{"compound": "CoPtNiSi6", "space_group": "P3m1", "method": "LDA", "density of states N(E) averaged over approximately EF ± 0.4 eV [states/eV per atom]": 0.203}
{"compound": "Mg4YCu", "space_group": "Cmmm", "system": "Pb at the Mg position (Pb_Mg) (site 2 of 6), 1 out of 32", "method": "LDA", "density of states N(E) averaged over approximately EF ± 0.4 eV [states/eV per atom]": 0.491}
{"compound": "Ti3W3Al2", "space_group": "R32", "system": "Ta at the W position (Ta_W), 1 out of 12", "method": "r2SCAN", "density of states N(E) averaged over approximately EF ± 0.4 eV [states/eV per atom]": 0.992}
{"compound": "TaSiC2", "space_group": "Cm", "system": "Ge at the Si position (Ge_Si) (site 1 of 2), 1 out of 12", "method": "optB88-vdW", "density of states N(E) averaged over approximately EF ± 0.4 eV [states/eV per atom]": 0.320}